Hf3Si2 (P4/mbm), (101) surface, 6.4 Å film / r²SCAN / mean distance to the nearest neighbour: 2.597 Å / distance between the film's outermost nuclei: 5.526 Å / shortest distance between two atoms: 2.398 Å
GaSc3N (Pm-3m), neutral gallium-on-nitrogen antisite defect, 35-atom host supercell, chemical potentials taken from the elemental phases / r²SCAN (remark: doubtful) / defect formation energy: 7.95 eV
Cu3Al4 (R-3m), (11-20) surface, 4.2 Å film / r²SCAN / work function: 4.50 eV
AuSrAs (P6_3/mmc), (11-20) surface, 4.5 Å slab / TM / calculated smallest direct gap: 0.911 eV
Rb2TeBr4I2 (I4/m), (101) surface, 12.7 Å slab / PBEsol / ionization energy: 5.88 eV
β-KP2SbSe6, neutral phosphorus vacancy (site 2 of 2), 40-atom host supercell, chemical potentials taken from the elemental phases / r²SCAN / defect formation energy: 1.84 eV
TaInNi2O6 (R3), selenium incorporated on the oxygen sublattice (site 1 of 2), 1 out of 24 / r2SCAN+rVV10 / net spin moment of the cell: 0.000 μB / largest spin moment on one atom: 1.651 μB
Sn2PdRh3La2 (P3m1), aluminum incorporated on the tin sublattice (next to 3 Pd and 3 Rh), 1 out of 8 / OFR2 (remark: doubtful: it includes the strain energy of another functional's geometry) / substitution energy: -0.11 eV